Computed values

We ran r2SCAN+rVV10 on the reaction Zr(NMe2)4 → C8H23N4Zr* + H* (by C-H scission; Zr(NMe2)4 = tetrakis(dimethylamido)zirconium) at a full inhibitor layer of (dimethylamino)trimethylsilane (bound by SiMe3(NMe2) → SiC5H14N* + ½ H2; 2.0 per nm²), less one molecule per cell, on bare W(110) surface (1.48 nm² surface unit cell) (remark: other bonds change too) and found that its Bader net atomic charge of the reacting W at the saddle point is 0.25 e, its Bader net atomic charge of the reacting C at the saddle point is 0.12 e and its Bader net atomic charge of the reacting H at the saddle point is -0.14 e.